First-principles data

formula, system, method, remark, harmonic wavenumber [cm-1]
alpha-cristobalite SiO₂ (101) surface carrying 4.9 × 10¹⁴ single silanols/cm², "band of the C-O stretch of CO bonded to Ru (the higher in wavenumber of 2 such; one mode per cell) at the reacting site after the step O-Ru(C5H5)(CO)2* + H2O → O-Ru(OH)(CO)2* + CpH (earlier: RuCpEt(CO)2 binds at O-H and loses Et as C2H6), 1.6 nm² cell", rev-vdW-DF2, such values missed their lab check in r2SCAN+rVV10; the product may have lower forms, 2077